DFT results

Compound  Functional  Remark  Result
CuPd (110)/N-ended tantalum nitride (10−12) (tungsten carbide type)  r2SCAN+rVV10  -  work of separation W_sep 2.10 J/m²; work of adhesion (limited to the metal's work of cohesion) 2.10 J/m²; contact angle θ 86 °; interlayer distance at the interface 1.71 angstrom
I4/mmm Ca4Sb2O(001) on P31c Si3N4(10-10)  r2SCAN+rVV10  -  work of separation W_sep 1.85 J/m²; minimum atom–atom distance between film and substrate 2.26 angstrom; interfacial dipole energy -0.37 eV
Pnma GdScO3(100) on Pnma NaMgF3(001)  r2SCAN+rVV10  -  work of separation W_sep 2.19 J/m²; minimum atom–atom distance between film and substrate 1.99 angstrom; interfacial dipole energy 0.52 eV
Zr2InN (0001)/dinickel silicide (001) stack  r2SCAN+rVV10  -  work of separation W_sep 4.74 J/m²; minimum atom–atom distance between film and substrate 2.47 angstrom; Φ(film) − Φ(substrate) -0.09 eV
LiZn (100)/iridium oxide (110) stack  r2SCAN+rVV10  -  work of separation W_sep 3.23 J/m²; minimum atom–atom distance between film and substrate 1.90 angstrom; Φ(film) − Φ(substrate) -2.72 eV
copper dialuminide (110)/arsenic telluride (100) stack  r2SCAN+rVV10  this method failed a lab check: work of separation  work of separation W_sep 0.68 J/m²
Pd3B (001)/gallium phosphide (110) stack  r2SCAN+rVV10  this method failed a lab check: work of separation  work of separation W_sep 1.98 J/m²
P-1 CaGe2O5(010) on Fm-3m K2Pt(111)  r2SCAN+rVV10  -  work of separation W_sep 0.65 J/m²; minimum atom–atom distance between film and substrate 2.50 angstrom; interfacial dipole energy 1.89 eV
barium zirconate (110)/lanthanum copper oxyselenide (102) stack  r2SCAN+rVV10  -  work of separation W_sep 0.96 J/m²; minimum atom–atom distance between film and substrate 2.59 angstrom; interfacial dipole energy -0.79 eV
P63/mmc Ti2AlC(0001) on Fm-3m HoTe(100)  r2SCAN+rVV10  -  work of separation W_sep 2.37 J/m²; minimum atom–atom distance between film and substrate 2.74 angstrom; Φ(film) − Φ(substrate) 1.49 eV
lanthanum tantalate (100)/copper gallium diselenide (110) stack  r2SCAN+rVV10  -  work of separation W_sep 0.78 J/m²; minimum atom–atom distance between film and substrate 1.92 angstrom; interfacial dipole energy -1.61 eV
Sb(0001) on TaN(001) (rock salt structure)  r2SCAN+rVV10  -  work of separation W_sep 1.36 J/m²; work of adhesion (limited to the metal's work of cohesion) 0.60 J/m²; contact angle θ 0 °; interlayer distance at the interface 2.69 angstrom